With PBEsol, we obtain for Cs$_2$SnBr$_4$I$_2$(100) surface [I4/mmm] (t$_{film}$ = 7.9 Å) a valence band maximum below the vacuum level of 6.34 eV. With r2SCAN, we obtain for NaHgSe(010) surface [C2/m] (t$_{film}$ = 10.7 Å) a valence band maximum below the vacuum level of 5.06 eV. With vdW-DF-C09, we obtain for Ba$_2$AuCuAs$_2$(11$\bar{2}$0) surface [P$\bar{6}$m2] (t$_{film}$ = 6.6 Å) a valence band maximum below the vacuum level of 3.20 eV. Calculations on ordered LiBa$_{0.5}$Ca$_{0.5}$P(11$\bar{2}$0) surface [P$\bar{3}$m1] (t$_{film}$ = 11.0 Å) with SCAN+rVV10 yield a valence band maximum below the vacuum level of 3.56 eV. Calculations on a (010)-oriented surface of Li$_2$TiO$_3$ (lithium metatitanate) [C2/c] (t$_{film}$ = 12.8 Å) with HSEsol yield a valence band maximum below the vacuum level of 7.41 eV. Calculations on CaBi$_2$O$_4$(001) surface [C2/m] (t$_{film}$ = 6.1 Å) with LDA yield a valence band maximum below the vacuum level of 5.77 eV. Calculations on a neutral vacancy on the Mo sublattice (next to 1 S and 5 Se) in a sheet of Mo$_3$S$_2$Se$_4$ (supercell of 27 atoms) with LDA (remark: doubtful) yield a valence band maximum below the vacuum level of 5.12 eV. With rMS-RPBEl, we obtain for ST12 germanium(100) surface (H-passivated thin film, t = 8.9 Å) a valence band maximum below the vacuum level of 4.89 eV.